We ran r2SCAN+rVV10 on initially bare bixbyite In2O3(111), after replacing 10.1 O per nm² by 2 F each (1.78 nm² cell) (remark: a rebuilt layer, which a real surface needn't reach; from a provisional projection) and found that its average F–In ICOHP of added F bonded to 3 In is -2.59 eV and its ⟨ICOBI⟩(F–In), added F, CN_In = 3 is 0.24.